Calculated properties

Q: What does PET-MAD-S 1.6 (machine-learned potential) give for Mg<sub>3</sub>Hf<sub>3</sub>Zr (space group P6<sub>3</sub>/m, no. 176)?
A: The lowest optical phonon at the zone centre (negative if imaginary) is 65.07 cm⁻¹.

Q: What does PBEsol give for CsKZn<sub>2</sub>As<sub>2</sub> (space group P-3m1, no. 164)?
A: The lowest optical phonon at the zone centre (negative if imaginary) is 44.31 cm⁻¹.

Task: estimate the PBEsol result for NiNbO<sub>4</sub> (space group C2/m, no. 12).
Answer: lowest optical phonon at the zone centre (negative if imaginary) 98.53 cm⁻¹

Task: estimate the PBEsol result for YAgAl (space group P-6m2, no. 187).
Answer: lowest optical phonon at the zone centre (negative if imaginary) 69.40 cm⁻¹

Task: estimate the PET-MAD-S 1.6+D3(BJ) (machine-learned potential) result for Li2BaCaP2 (space group P-3m1).
Answer: lowest optical phonon at the zone centre (negative if imaginary) 87.40 cm⁻¹

Q: What does r²SCAN give for FeCo<sub>6</sub>Ni<sub>5</sub> (space group Immm, no. 71)?
A: The lowest optical phonon at the zone centre (negative if imaginary) is 138.5 cm⁻¹.

Q: What does SevenNet-l3i5 (machine-learned potential) give for Cs4PtO4 (space group I4/m)?
A: The lowest optical phonon at the zone centre (negative if imaginary) is 46.54 cm⁻¹.

Q: What does SevenNet-l3i5 (machine-learned potential) give for Cs<sub>2</sub>BaCd<sub>2</sub>O<sub>4</sub> (space group C2/m, no. 12)?
A: The lowest optical phonon at the zone centre (negative if imaginary) is 38.92 cm⁻¹.